First-principles data

crystal & system & theory & remark & result \\
\hline
F occupying the oxygen site in amorphous 2:1:1 In-Ga-Zn oxide & E$_F$ at CBM, vs. ½F$_2$ and ½O$_2$, original O-site coordination: 1 Ga (1.87 Å) + 2 In (2.05, 2.14 Å) & r²SCAN & a learned potential made the glass; not checked against measurements; one site in one model & formation energy (charge +1) -0.68 eV \\
O-vacancy defect in an a-In-Zn-O film composition of In:Zn = 5:1 (atomic) & site mean, E$_F$ set to the CBM, μ = ½E(O$_2$) & HSE06 (relaxed in HSE06) & a learned potential made the glass; not checked against measurements; some of its traps are shallow in r2SCAN, and may ionise in a larger cell & formation energy (charge 0) 3.15 eV \\
Ta(NH$_3$)I adsorbed on (10$\bar{1}$1)-oriented ε-TaN terminated by nitrogen atoms & - & RPBE//rev-vdW-DF2 & the same calculation in rev-vdW-DF2 missed its lab check & formation energy (against Ta(s), HI(g), NH3(g) and H2(g)) -1.84 eV \\
fluorine-on-oxygen substitutional defect in InGaZnO$_4$ (amorphous, 270 K/ps cooling) & in place of an O atom that was bonded to Ga at 1.90 and 2.04 Å and In at 2.12 and 2.30 Å, Fermi level at the bottom of the conduction band, with 1/2 F$_2$ and 1/2 O$_2$ as references & HSE & a learned potential made the glass; not checked against measurements; one site in one model & formation energy (charge +1) -0.81 eV; formation energy (charge -1) 1.02 eV \\
Ni(CH2CHCH2) adsorbed on Ni/Si-terminated NiSi(010) (axes b < a < c) & - & r2SCAN+rVV10//rev-vdW-DF2 & the same calculation in rev-vdW-DF2 missed its lab check & formation energy (against Ni(s), CH4(g) and H2(g)) 1.24 eV \\
incoming H atom adsorbed on Rh(111) with 23.5 B per nm² already on the surface & surface cell area 1.57 nm² & optB88-vdW//rev-vdW-DF2 & the same calculation in rev-vdW-DF2 missed its lab check on clean surfaces; the layer has a lower arrangement that the search missed; the search may have missed a lower arrangement of the layer & formation energy (against H2(g)) -0.64 eV \\
one extra H2O molecule (intact or dissociated into two OH groups) in amorphous In-Ga-Zn-O (In:Ga:Zn = 3:2:1) & at a site beside a void where it rests at charge 0 as two hydroxyls, with O bonded to Zn at 2.08 Å, In at 2.13 Å, In at 2.25 Å, and O bonded to In at 2.13 Å, In at 2.46 Å, Fermi level at the conduction band minimum, against water vapour & HSE06 (relaxed in HSE06) & a learned potential made the glass; not checked against measurements, and a related check on crystals missed; without dispersion; one site in one model & formation energy (charge 0) -0.27 eV \\
O vacancy close to the Si(001)/HfO$_2$ interface & 3.8 Å into the amorphous HfO2 from interface 1, the upper (001) face of Si against HfO2, at a site bonded to 4 Hf, Fermi level at the VBM of Si, against O2 molecules & HISS & one site in one model; not checked against measurements & formation energy (charge +1) 4.32 eV; formation energy (charge 0) 6.44 eV \\
SiBr on Si-terminated tetragonal MoSi$_2$(112) with 12.1 preadsorbed O atoms per nm² & surface cell area 1.24 nm² & r2SCAN+rVV10//rev-vdW-DF2 & the same calculation in rev-vdW-DF2 missed its lab check on clean surfaces; the surface itself rearranges; the layer has a lower arrangement that the search missed; may include a further rebuilding of the surface & formation energy (against SiH4(g), HBr(g) and H2(g)) -0.32 eV; change in adsorption energy from the clean surface (positive if weaker) 0.87 eV \\
NH2 adsorbed on Mo(321) precovered with 7.2 F per nm² & 1.11 nm² cell & rev-vdW-DF2 & this method missed its lab check on clean surfaces & formation energy (against NH3(g) and H2(g)) -1.26 eV; change in adsorption energy from the clean surface (positive if weaker) 0.46 eV \\
Al(hfac) adsorbed on Ir(111) & hfac: hexafluoroacetylacetonate & r2SCAN+rVV10//rev-vdW-DF2 & the same calculation in rev-vdW-DF2 missed its lab check & formation energy (against Al(s), H2O(g), CH4(g), HF(g) and H2(g)) 6.20 eV \\
O$_2$ as a molecular interstitial in an amorphous oxide with cation composition In:Zn = 1:5 & at a site beside a void where it rests at charge 0 as a triplet O2 molecule, with O bonded to Zn at 2.35 Å, Zn at 2.46 Å, and O bonded to Zn at 2.43 Å, Fermi level at the conduction band minimum, against O2 gas & DD-PBE0 & a learned potential made the glass; not checked against measurements, and a related check on crystals missed; without dispersion; one site in one model & formation energy (charge 0) 1.98 eV; formation energy (charge -1) 0.95 eV; formation energy (charge -2) 0.03 eV \\
[Ru(cyclo-C(CH$_2$CH$_2$)CHCHCHCHCH)(CH$_2$CHCHCH$_2$)] adsorbed on the (10$\bar{1}$5) surface of ruthenium & - & r2SCAN+rVV10//rev-vdW-DF2 & the same calculation in rev-vdW-DF2 missed its lab check; a bond is so stretched that an adsorbate may be little more than its pieces; some starts fell apart, so it may be short-lived & formation energy (against Ru(s), CH4(g) and H2(g)) 8.70 eV \\
Mo(NH$_3$)F$_4$(ads) on β-Mo$_2$N(001) (Mo/N-term.) & - & rev-vdW-DF2 & this method missed its lab check & formation energy (against Mo(s), HF(g), NH3(g) and H2(g)) -6.19 eV \\
H interstitial in an amorphous Ga-Zn mixed oxide (Ga:Zn = 1:5 by moles of metal) & site mean, E$_F$ set to the CBM, μ = ½E(H$_2$) & r²SCAN & a learned potential made the glass; not checked against measurements & formation energy (charge +1) -0.72 eV; formation energy (charge -1, counting only the hydride at -1) 0.75 eV \\
interstitial Cl in amorphous In-Ga-Zn oxide (In:Ga:Zn = 4:1:1) & at a site where it rests at charge -1 as a chloride ion, with Cl bonded to Zn at 2.31 Å, Zn at 2.52 Å, In at 2.63 Å, Fermi level at the conduction band minimum, against ½Cl2 & DD-PBE0 & a learned potential made the glass; not checked against measurements; one site in one model; includes a lasting rearrangement of the glass & formation energy (charge -1) -1.23 eV \\
SiI3 adsorbed on Si-terminated C49-TiSi2(021) (axes a < c < b) & - & r2SCAN+rVV10//rev-vdW-DF2 & the same calculation in rev-vdW-DF2 missed its lab check; the surface itself rearranges; an adsorbate has partly split; some starts fell apart, so it may be short-lived & formation energy (against HI(g), SiH4(g) and H2(g)) -3.30 eV \\
SiClOC(CH3)(CHC(CH3)(O)) adsorbed on Sc/Si-terminated ScSi(010) (axes c < a < b) & - & RPBE//rev-vdW-DF2 & the same calculation in rev-vdW-DF2 missed its lab check; the program warned about an electronic state & formation energy (against CH4(g), H2O(g), SiH4(g), HCl(g) and H2(g)) 3.62 eV \\
chlorine substituting for oxygen in amorphous indium zinc oxide with In:Zn = 1:2 & at an O site originally bonded to Zn at 2.02 Å, In at 2.09 Å, In at 2.13 Å, Zn at 2.22 Å, Fermi level at the conduction band minimum, against ½Cl2 and ½O2 & DD-PBE0 & a learned potential made the glass; not checked against measurements; one site in one model; may include the glass's own relaxation; the ion has left its site, so it's more like an interstitial near a neutral vacancy & formation energy (charge -1) 1.69 eV \\
H_i point defect near the interface of a-HfO$_2$ on a-InGaZnO$_4$ & host a-HfO$_2$, depth from interface 1: 5.2 Å, bonded neighbors: 1 O at q = +1, 2 Hf at q = -1, Fermi level: VBM of a-InGaZnO$_4$, reservoir: H$_2$ molecules & HSE & one site in one model; not converged with the cell's size; not checked against measurements & formation energy (charge -1) 4.30 eV \\
CHNH2 adsorbed on Ni(111) & - & optB88-vdW//rev-vdW-DF2 & the same calculation in rev-vdW-DF2 missed its lab check & formation energy (against CH4(g), NH3(g) and H2(g)) 1.07 eV \\
CF$_2$C(O)CHC(CF$_3$)(O)O adsorbed on the Cu (111) facet & - & rev-vdW-DF2 & this method missed its lab check & formation energy (against H2O(g), CH4(g), HF(g) and H2(g)) 10.75 eV \\
Al(CH3)3F adsorbed on Al-terminated γ-TiAl(110) & - & r2SCAN+rVV10//rev-vdW-DF2 & the same calculation in rev-vdW-DF2 missed its lab check; the slab's lower magnetic state isn't used & formation energy (against Al(s), CH4(g), HF(g) and H2(g)) -0.55 eV \\
interstitial N$_2$ in amorphous InGaZnO_x (In:Ga:Zn = 10:1:1) & at a void-edge site hosting molecular N$_2$ at q = 0, one N coordinated to Zn at 2.26 Å, the other not metal-coordinated, E$_F$ = E$_C$, N$_2$ gas reference & DD-PBE0 & a learned potential made the glass; not checked against measurements; without dispersion; one site in one model & formation energy (charge 0) 0.75 eV \\